DFT results

orthorhombic Si$_2$CN$_4$ (space group No. 41), point defect Cr$_{i}$
functional: DFT-r2SCAN
shortest Cr–C separation, defect charge -4: 1.95 Å